Calculated properties

ABC-type thermal ALD of Ru on Ru(0001) (A = Ru(acac)2(CO)₂, B = HI, C = H₂), doses: 10 Pa for 2 s then 100 Pa for 10 s then 100 Pa for 10 s, with 5 s purges, acac: acetylacetonate / a mean-field microkinetic model on r2SCAN+rVV10//rev-vdW-DF2 (worse than guessing on published processes) (remark: this model missed its lab check; the model has no sink for the precursor's carbon, so any that stays limits growth; no sign that the precursor is stable) / top of the ALD temperature window over a 50 to 400 °C sweep 400 °C
Rh deposition on an Rh(211) substrate by thermal ALD with sequential exposures to Rh(CH₂CHCH₂)₃ and then H₂, doses: 10 Pa for 2 s then 100 Pa for 10 s, with 5 s purges / a mean-field microkinetic model on optB88-vdW//rev-vdW-DF2 (worse than guessing on published processes) (remark: this model missed its lab check; every site acts as a step edge in the model; the precursor already loosens a ligand as it lands; the model has no sink for the precursor's carbon, so any that stays limits growth; no sign that the precursor is stable; the window has gaps) / top of the ALD temperature window over a 50 to 400 °C sweep 400 °C